Computed values

- thermal ALD of TiSi2 on Si/Ti-terminated C54-TiSi2(131) (axes a < b < c) from TiF4, then SiH2Cl2, doses: 10 Pa for 2 s then 100 Pa for 10 s, with 5 s purges: a mean-field microkinetic model on rev-vdW-DF2 (worse than guessing on published processes) (remark: this model missed its lab check; some by-products' volatility is assumed; whether it grows is reversed if a metal atom can join or leave the film with one halogen; saturation is unsure, as dense layers rebuild the surface; no growth of TiSi2; that may be false, as this functional puts deposition too far uphill; the outcome rests on a by-product's vapour pressure, which is very unsure) net Si GPC at 300 °C 0.00 atoms/nm², net Ti GPC at 300 °C 0.00 atoms/nm²